{"compound": "T-phase (P42/nmc) Hf0.5Zr0.5O2 (112) film with 8 layers of metal ions and vacuum on both sides", "system": "orientation referred to a 3.6 Å × 3.6 Å × 5.2 Å cell, cation planes alternately Hf and Zr, 1 surface O replaced 1:1 with NH per 37 Å² on each face", "method": "r2SCAN+rVV10", "remark": "not checked against measurements; it may have no barrier to the lower form; sensitive to the arrangement of H; only metastable; the k-mesh can miss a band edge", "mean electron affinity χ of the two faces, referenced to the bulk conduction band minimum [eV]": 1.78}
{"compound": "unsupported 6-cation-layer slab model of the (100) surface of cubic fluorite CeO2 (Fm-3m)", "system": "with 3 adsorbed HF per face in a 29 Å² surface unit cell", "method": "one-shot HSE06 on r2SCAN+rVV10 orbitals and geometries", "remark": "not checked against measurements; some molecules are loosely bound and turn easily; sensitive to the arrangement of H; one-shot gaps come out too wide in this compound; the k-mesh can miss a band edge", "mean electron affinity χ of the two faces, referenced to the bulk conduction band minimum [eV]": 3.78}
{"compound": "T-phase (P42/nmc) HfO2 (112) film with 8 layers of metal ions and vacuum on both sides", "system": "4 adsorbed H2O per face per 36 Å² surface unit cell, indices based on a 3.6 × 3.6 × 5.2 Å unit cell", "method": "one-shot HSE06 on r2SCAN+rVV10 orbitals and geometries", "remark": "not checked against measurements; it may have no barrier to the lower form; sensitive to the arrangement of H; only metastable; the k-mesh can miss a band edge", "χ (mean of both faces) [eV]": 0.77}
{"compound": "antipolar Pbca ZrO2 (100) slab in vacuum (6 cation layers)", "system": "Miller indices referred to a 10.1 × 5.3 × 5.1 Å cell, under -3% biaxial strain, clean surfaces", "method": "one-shot HSE06 on r2SCAN+rVV10 orbitals and geometries", "remark": "not checked against measurements; it may have no barrier to the lower form; only metastable; the k-mesh can miss a band edge", "E_vac − E_CBM(bulk) at the surface with the higher vacuum level [eV]": 3.19, "bulk-based EA of the surface with the lower E_vac [eV]": 3.16}
{"compound": "theta-Al2O3 (-201) slab model (space group C2/m, 6 cation layers, no substrate)", "system": "2 HF adsorbed per side per 41 Å², (2×1) surface unit cell, indices of the 11.8 × 2.9 × 5.6 Å bulk cell", "method": "one-shot HSE06 on r2SCAN+rVV10 orbitals and geometries", "remark": "not checked against measurements; sensitive to the arrangement of H; the k-mesh can miss a band edge", "mean electron affinity χ of the two faces, referenced to the bulk conduction band minimum [eV]": 0.78}
{"compound": "4-cation-layer unsupported (101) slab of anatase TiO2 (space group I41/amd)", "system": "2×1 periodicity, each surface with 1 × (3 O swapped for 2 N) per 39 Å² cell", "method": "one-shot HSE06 on r2SCAN+rVV10 orbitals and geometries", "remark": "not checked against measurements; one-shot gaps come out too wide in this compound; the k-mesh can miss a band edge", "χ (mean of both faces) [eV]": 3.16, "calculated energy gap (counting any surface states) [eV]": 3.67}
{"compound": "a free-standing (110) film of 6 cation layers cut from rutile (P42/mnm) GeO2", "system": "2×1 cell, bare", "method": "one-shot HSE06 on r2SCAN+rVV10 orbitals and geometries", "remark": "not checked against measurements; the k-mesh can miss a band edge", "mean electron affinity χ of the two faces, referenced to the bulk conduction band minimum [eV]": 5.71}
{"compound": "free-standing SnO2 in the rutile structure (P42/mnm, (100) slab, thickness = 6 cation layers)", "system": "oxygen added in peroxide form, 1 O per side in a 30 Å² (2×1) cell", "method": "one-shot HSE06 on r2SCAN+rVV10 orbitals and geometries", "remark": "not checked against measurements; the k-mesh can miss a band edge", "mean electron affinity χ of the two faces, referenced to the bulk conduction band minimum [eV]": 7.14}
{"compound": "T-phase (P42/nmc) HfO2 (101) film with 6 layers of metal ions and vacuum on both sides", "system": "indices based on a 3.6 × 3.6 × 5.2 Å unit cell, no adsorbates, 2 Lu_Hf + 1 V_O per 45 Å² cell, dopants at the slab center", "method": "one-shot HSE06 on r2SCAN+rVV10 orbitals and geometries", "remark": "not checked against measurements; includes the doped film's leaving its phase; the k-mesh can miss a band edge; 4f levels left out", "E_vac − E_CBM at the surface with the higher vacuum level [eV]": 2.75}